orthorhombic Ge1 O4 Ti1 (space group Pmn2$_1$) by DFT-PBE -> static dielectric constant 118.6